Computed values

At the HSE06 level, the Cu_Si defect in 3C-silicon carbide (3C polytype, charge -2, spin 1/2, about C1 symmetry, nucleus: C with 3 Si at 1.81 to 1.84 Å and 1 Cu at 2.01 Å, 2.01 Å from the atom with the most spin) shows an isotropic ¹³C hyperfine coupling a of 38.2 MHz, an axial ¹³C hyperfine coupling b (A∥ = a + 2b) of 14.7 MHz, a net spin on the atom (in its Voronoi cell) of 0.149 electrons, a net s spin on the atom (in its PAW sphere) of 0.008 electrons and a net p spin on the atom (in its PAW sphere) of 0.078 electrons. At the DD-PBE0 on HSE06 geometries level, As on C's site next to Be on C's site in C in Fd-3m (charge 0, spin 1/2, about C3v symmetry, nucleus: C with 3 C at 1.51 to 1.54 Å and 1 Be at 1.62 Å, 2.49 Å from the atom with the most spin, mean of 3 alike) shows an isotropic ¹³C hyperfine coupling a of 30.7 MHz, an axial ¹³C hyperfine coupling b (A∥ = a + 2b) of 13.0 MHz and a net spin on the atom (in its Voronoi cell) of 0.102 electrons. At the PBEsol on HSE06 geometries level, C_Ge-V_Ge in diamond-cubic germanium in Fd-3m, No. 227 (at the measured lattice, charge -3, spin 1/2, about Cs symmetry, nucleus: C with 3 Ge at 1.99 to 2.00 Å, part of the defect and with the most spin) shows an isotropic ¹³C hyperfine coupling a of 42.6 MHz, an axial ¹³C hyperfine coupling b (A∥ = a + 2b) of 28.9 MHz and a net spin on the atom (in its Voronoi cell) of 0.337 electrons. At the DD-PBE0 on HSE06 geometries level, C_Al-F_O in alpha-aluminum oxide (charge +1, spin 1/2, about C1 symmetry, nucleus: C with 3 O at 1.39 to 1.40 Å, part of the defect and with the most spin) shows an isotropic ¹³C hyperfine coupling a of 397 MHz, an axial ¹³C hyperfine coupling b (A∥ = a + 2b) of 81.1 MHz and a net spin on the atom (in its Voronoi cell) of 0.687 electrons. According to DD-PBE0 on HSE06 geometries, C_P-P_In in cubic indium phosphide in F-43m, No. 216 (charge 0, spin 1/2, about Cs symmetry, nucleus: C with 1 P at 1.79 Å and 3 In at 2.32 to 2.35 Å, part of the defect, 3.82 Å from the atom with the most spin) has an isotropic ¹³C hyperfine coupling a of 66.8 MHz, an axial ¹³C hyperfine coupling b (A∥ = a + 2b) of 4.53 MHz and a net spin on the atom (in its Voronoi cell) of 0.053 electrons.